According to r2SCAN, the N_O substitutional defect in the TiN(001)/m-HfO2(010)/TiN(001) heterostructure (N = 9.4×10¹³ cm⁻², 2.1 Å from the electrode's outermost plane at interface 1, site with 3 Hf and 1 Ti bonds) (remark: one site in one model; includes another atom's leaving its site; includes a wider rearrangement of the stack; not checked against measurements) has a defect formation energy at the electrode Fermi level, referenced to N2 and O2 molecules of 1.63 eV.
At the r2SCAN level, vacant O site in a stack of non-crystalline HfO2 between W(110) contacts (N = 8.8×10¹³ cm⁻², 1.2 Å from the electrode's outermost plane at interface 1, site with 1 Hf and 3 W bonds) (remark: one site in one model; not checked against measurements) shows an E_f(E_F,electrode) relative to molecular O2 of 4.28 eV, a gettering energy of this site's O into interior interstitial sites of the electrode (negative = favorable) of 4.46 eV and a ΔE for O transfer from this site to the nearest interface (negative = exothermic) of -0.22 eV.
According to LAK, interstitial O in a stack of amorphous Al2O3 between Mo(110) electrodes (1.3 Å from the electrode's outer plane at interface 2, 8.9×10¹³ per cm²) (remark: one site in one model; not checked against measurements) has an E_f(E_F,electrode) relative to molecular O2 of -3.83 eV.